{"compound": "amorphous GeS2", "system": "one HCl molecule, at one cell's bottleneck, in a ring of 12 Ge and 12 S atoms, centred 2.68 Å from the nearest atom of the undisturbed glass, closest contact H to S 2.26 Å", "method": "r2SCAN on r2SCAN+rVV10 geometries", "remark": "not checked against measurements; a learned potential made the glass; for the intact gas, which may also react with the glass; the top is approximate, as no saddle converged", "activation energy for permeation, from the gas phase to the top of the easiest path through the glass [eV]": 0.32, "migration barrier from the lowest-energy site to the highest saddle point on the most favorable path through the glass [eV]": 0.58}
{"compound": "non-crystalline La₂Si₂O₇", "system": "one Kr atom, at the bottleneck of one simulation cell, centered 1.75 Å from the nearest atom of the unperturbed glass, shortest guest–host contact Kr···O 2.71 Å", "method": "PBE0-D3(BJ) on r2SCAN+rVV10 geometries", "remark": "not checked against measurements; a learned potential made the glass; bonds of the glass change; what the saddle joins is unconfirmed; one of the path's saddles is unconfirmed, so the barrier may be too low; a lower path may be missing", "activation energy for permeation, from the gas phase to the top of the easiest path through the glass [eV]": 3.43, "migration barrier from the lowest-energy site to the highest saddle point on the most favorable path through the glass [eV]": 2.74}
{"compound": "non-crystalline GeO₂", "system": "one Ar atom, at one cell's bottleneck, in a ring of 7 Ge and 7 O atoms, centred 2.11 Å from the nearest atom of the undisturbed glass, closest contact Ar to O 2.73 Å", "method": "PBE0-D3(BJ) on r2SCAN+rVV10 geometries", "remark": "not checked against measurements; a learned potential made the glass", "activation energy for permeation, from the gas phase to the top of the easiest path through the glass [eV]": 0.85, "migration barrier from the lowest-energy site to the highest saddle point on the most favorable path through the glass [eV]": 1.01}
{"compound": "non-crystalline InGaZnO₄", "system": "one Kr atom", "method": "rev-vdW-DF2 on r2SCAN+rVV10 geometries", "remark": "not checked against measurements; a learned potential made the glass; in some cells a lower path may be missing, or the gas only turns or shifts at the saddle, or one of the path's saddles is unconfirmed, so the barrier may be too low", "median permeation activation energy EP (5 cells, maximum along the most favorable pathway through the glass, measured from the free gas) [eV]": 4.98}
{"compound": "Si₄₆N₃₂C₂₆H₂₈ model of a-SiCN:H at 21 at% H", "system": "one Kr atom, at one cell's bottleneck, in a ring of 10 Si, 7 C and 3 N atoms, centred 1.73 Å from the nearest atom of the undisturbed glass, closest contact Kr to H 2.34 Å", "method": "PBE0-D3(BJ) on r2SCAN+rVV10 geometries", "remark": "not checked against measurements; the glass is a bond-switching model", "activation energy for permeation, from the gas phase to the top of the easiest path through the glass [eV]": 1.01}
{"compound": "non-crystalline SnO₂", "system": "one triplet O2 molecule, at one cell's bottleneck, in a ring of 6 Sn and 6 O atoms, centred 1.28 Å from the nearest atom of the undisturbed glass, closest contact O to O 2.15 Å", "method": "r2SCAN on r2SCAN+rVV10 geometries", "remark": "not checked against measurements; a learned potential made the glass; bonds of the glass change; the search can miss sites where the gas takes an electron or reacts; a lower path may be missing; the top is approximate, as no saddle converged", "activation energy for permeation, from the gas phase to the top of the easiest path through the glass [eV]": 4.47, "migration barrier from the lowest-energy site to the highest saddle point on the most favorable path through the glass [eV]": 2.44}
{"compound": "non-crystalline TiO₂", "system": "one N2 molecule, at one cell's bottleneck, in a ring of 7 Ti and 7 O atoms, centred 0.75 Å from the nearest atom of the undisturbed glass, closest contact N to O 2.07 Å", "method": "rev-vdW-DF2 on r2SCAN+rVV10 geometries", "remark": "not checked against measurements; a learned potential made the glass; bonds of the glass change; a lower path may be missing", "activation energy for permeation, from the gas phase to the top of the easiest path through the glass [eV]": 4.11, "migration barrier from the lowest-energy site to the highest saddle point on the most favorable path through the glass [eV]": 2.80}
{"compound": "non-crystalline Ta₃N₅", "system": "one Ar atom, at one cell's bottleneck, in a ring of 5 Ta and 5 N atoms, centred 1.78 Å from the nearest atom of the undisturbed glass, closest contact Ar to N 2.44 Å", "method": "r2SCAN+rVV10", "remark": "not checked against measurements; a learned potential made the glass; bonds of the glass change; a lower path may be missing", "activation energy for permeation, from the gas phase to the top of the easiest path through the glass [eV]": 5.70, "ZPE correction to the permeation barrier [eV]": 0.04}
{"compound": "amorphous GeSe", "system": "one He atom", "method": "r2SCAN+rVV10", "remark": "not checked against measurements; a learned potential made the glass", "median permeation activation energy EP (5 cells, maximum along the most favorable pathway through the glass, measured from the free gas) [eV]": 0.64, "activation energy for permeation with ZPE correction (peak of the most favourable route through the glass, measured from the free gas, median across 5 cells) [eV]": 0.70, "median of ETS − E_min for diffusion over 5 cells (TS: highest point of the easiest path through the glass, min: lowest-energy site) [eV]": 0.58, "median ZPE-corrected diffusion barrier over 5 cells, from the most stable site to the highest point of the easiest path through the amorphous network [eV]": 0.60}
{"compound": "a-Si:H (10% H, H₁₂Si₁₀₈ cell)", "system": "one NH3 molecule, at one cell's bottleneck, in a ring of 16 Si atoms, centred 0.81 Å from the nearest atom of the undisturbed glass, closest contact H to H 1.64 Å", "method": "rev-vdW-DF2 on r2SCAN+rVV10 geometries", "remark": "not checked against measurements; a learned potential made the glass; for the intact gas, which may also react with the glass", "activation energy for permeation, from the gas phase to the top of the easiest path through the glass [eV]": 1.05, "migration barrier from the lowest-energy site to the highest saddle point on the most favorable path through the glass [eV]": 1.96}
{"compound": "hydrogenated amorphous silicon nitride (SiN:H) with 20% H (modelled as Si44N62H26)", "system": "one N2 molecule, at one cell's bottleneck, in a ring of 10 Si and 10 N atoms, centred 1.68 Å from the nearest atom of the undisturbed glass, closest contact N to H 2.06 Å", "method": "r2SCAN on r2SCAN+rVV10 geometries", "remark": "not checked against measurements; the glass is a bond-switching model; for the intact gas, which may also react with the glass", "activation energy for permeation, from the gas phase to the top of the easiest path through the glass [eV]": 1.44, "migration barrier from the lowest-energy site to the highest saddle point on the most favorable path through the glass [eV]": 1.59}
{"compound": "non-crystalline GeSe₂", "system": "one Ne atom, at one cell's bottleneck, in a ring of 10 Ge and 10 Se atoms, centred 2.53 Å from the nearest atom of the undisturbed glass, closest contact Ne to Se 2.77 Å", "method": "r2SCAN+rVV10", "remark": "not checked against measurements; a learned potential made the glass; the top is approximate, as no saddle converged", "activation energy for permeation, from the gas phase to the top of the easiest path through the glass [eV]": 0.35, "migration barrier from the lowest-energy site to the highest saddle point on the most favorable path through the glass [eV]": 0.49, "ZPE correction to the permeation barrier [eV]": 0.02}
{"compound": "non-crystalline Ga₂O₃", "system": "one Ar atom", "method": "r2SCAN+rVV10", "remark": "not checked against measurements; a learned potential made the glass; in some cells a lower path may be missing, or the top is approximate, as no saddle converged, or one of the path's saddles is unconfirmed, so the barrier may be too low, or what the saddle joins is unconfirmed", "median permeation activation energy EP (5 cells, maximum along the most favorable pathway through the glass, measured from the free gas) [eV]": 4.06, "activation energy for permeation with ZPE correction (peak of the most favourable route through the glass, measured from the free gas, median across 5 cells) [eV]": 4.09, "median of ETS − E_min for diffusion over 5 cells (TS: highest point of the easiest path through the glass, min: lowest-energy site) [eV]": 3.27, "median ZPE-corrected diffusion barrier over 5 cells, from the most stable site to the highest point of the easiest path through the amorphous network [eV]": 3.27}
{"compound": "non-crystalline TiSi₂O₆", "system": "one triplet O2 molecule, at one cell's bottleneck, in a ring of 3 Ti, 4 Si and 7 O atoms, centred 1.98 Å from the nearest atom of the undisturbed glass, closest contact O to O 2.39 Å", "method": "r2SCAN on r2SCAN+rVV10 geometries", "remark": "not checked against measurements; a learned potential made the glass; the search can miss sites where the gas takes an electron or reacts", "activation energy for permeation, from the gas phase to the top of the easiest path through the glass [eV]": 0.76, "migration barrier from the lowest-energy site to the highest saddle point on the most favorable path through the glass [eV]": 0.89}
{"compound": "silicon-rich hydrogenated amorphous silicon nitride (SiN:H) with 13% H (modelled as Si52N56H16)", "system": "one He atom, at one cell's bottleneck, in a ring of 5 Si and 5 N atoms, centred 1.08 Å from the nearest atom of the undisturbed glass, closest contact He to H 1.72 Å", "method": "r2SCAN on r2SCAN+rVV10 geometries", "remark": "not checked against measurements; the glass is a bond-switching model", "activation energy for permeation, from the gas phase to the top of the easiest path through the glass [eV]": 1.75, "migration barrier from the lowest-energy site to the highest saddle point on the most favorable path through the glass [eV]": 1.70}
{"compound": "amorphous LaAlO3", "system": "one H2 molecule, at one cell's bottleneck, centred 1.73 Å from the nearest atom of the undisturbed glass, closest contact H to O 1.53 Å", "method": "PBE0-D3(BJ) on r2SCAN+rVV10 geometries", "remark": "not checked against measurements; a learned potential made the glass; bonds of the glass change; for the intact gas, which may also react with the glass; the gas reacts beyond the saddle", "activation energy for permeation, from the gas phase to the top of the easiest path through the glass [eV]": 1.20, "migration barrier from the lowest-energy site to the highest saddle point on the most favorable path through the glass [eV]": 1.15}
{"compound": "amorphous MgSiO3", "system": "one Kr atom, at one cell's bottleneck, in a ring of 4 Mg, 3 Si and 7 O atoms, centred 1.56 Å from the nearest atom of the undisturbed glass, closest contact Kr to O 2.58 Å", "method": "rev-vdW-DF2 on r2SCAN+rVV10 geometries", "remark": "not checked against measurements; a learned potential made the glass; bonds of the glass change; a lower path may be missing", "activation energy for permeation, from the gas phase to the top of the easiest path through the glass [eV]": 3.78, "migration barrier from the lowest-energy site to the highest saddle point on the most favorable path through the glass [eV]": 2.72}
{"compound": "non-crystalline Y₂O₃", "system": "one H2 molecule, at one cell's bottleneck, in a ring of 4 Y and 4 O atoms, centred 1 Å from the nearest atom of the undisturbed glass, closest contact H to O 1.61 Å", "method": "rev-vdW-DF2 on r2SCAN+rVV10 geometries", "remark": "not checked against measurements; a learned potential made the glass; bonds of the glass change; for the intact gas, which may also react with the glass", "activation energy for permeation, from the gas phase to the top of the easiest path through the glass [eV]": 1.57, "migration barrier from the lowest-energy site to the highest saddle point on the most favorable path through the glass [eV]": 1.29}
{"compound": "SiOₓ glass (x = 1.75, simulated as Si₄₀O₇₀)", "system": "one He atom, at one cell's bottleneck, in a ring of 10 Si and 9 O atoms, centred 2.19 Å from the nearest atom of the undisturbed glass, closest contact He to O 2.36 Å", "method": "r2SCAN on r2SCAN+rVV10 geometries", "remark": "not checked against measurements; the glass is a bond-switching model", "activation energy for permeation, from the gas phase to the top of the easiest path through the glass [eV]": 0.30, "migration barrier from the lowest-energy site to the highest saddle point on the most favorable path through the glass [eV]": 0.31}
{"compound": "non-crystalline As₂Se₃", "system": "one NO molecule, at the bottleneck of one simulation cell, centered 1.96 Å from the nearest atom of the unperturbed glass, shortest guest–host contact N···Se 2.66 Å", "method": "PBE0-D3(BJ) on r2SCAN+rVV10 geometries", "remark": "not checked against measurements; a learned potential made the glass; the search can miss sites where the gas takes an electron or reacts", "activation energy for permeation, from the gas phase to the top of the easiest path through the glass [eV]": 0.58, "migration barrier from the lowest-energy site to the highest saddle point on the most favorable path through the glass [eV]": 0.77}
{"compound": "non-crystalline Al₂SiO₅", "system": "one Kr atom, at one cell's bottleneck, in a ring of 5 Al, 1 Si and 6 O atoms, centred 1.09 Å from the nearest atom of the undisturbed glass, closest contact Kr to Al 2.42 Å", "method": "rev-vdW-DF2 on r2SCAN+rVV10 geometries", "remark": "not checked against measurements; a learned potential made the glass; bonds of the glass change", "activation energy for permeation, from the gas phase to the top of the easiest path through the glass [eV]": 5.31}
{"compound": "amorphous Al3O3N", "system": "one Kr atom", "method": "PBE0-D3(BJ) on r2SCAN+rVV10 geometries", "remark": "not checked against measurements; a learned potential made the glass; in some cells a lower path may be missing, or what the saddle joins is unconfirmed, or the top is approximate, as no saddle converged, or the gas only turns or shifts at the saddle, or one of the path's saddles is unconfirmed, so the barrier may be too low", "median permeation activation energy EP (5 cells, maximum along the most favorable pathway through the glass, measured from the free gas) [eV]": 6.31, "median of ETS − E_min for diffusion over 5 cells (TS: highest point of the easiest path through the glass, min: lowest-energy site) [eV]": 4.39}
{"compound": "non-crystalline Ta₂O₅", "system": "one Ne atom", "method": "r2SCAN on r2SCAN+rVV10 geometries", "remark": "not checked against measurements; a learned potential made the glass; in some cells the top is approximate, as no saddle converged, or the barrier is only a lower bound for its path", "median permeation activation energy EP (5 cells, maximum along the most favorable pathway through the glass, measured from the free gas) [eV]": 1.48, "median of ETS − E_min for diffusion over 5 cells (TS: highest point of the easiest path through the glass, min: lowest-energy site) [eV]": 1.46}
{"compound": "bond-switching model of amorphous SiO₂ at normal density", "system": "one HCl molecule, at one cell's bottleneck, in a ring of 7 Si and 7 O atoms, centred 2.13 Å from the nearest atom of the undisturbed glass, closest contact H to O 1.65 Å", "method": "r2SCAN on r2SCAN+rVV10 geometries", "remark": "not checked against measurements; the glass is a bond-switching model", "activation energy for permeation, from the gas phase to the top of the easiest path through the glass [eV]": 1.67, "migration barrier from the lowest-energy site to the highest saddle point on the most favorable path through the glass [eV]": 1.88}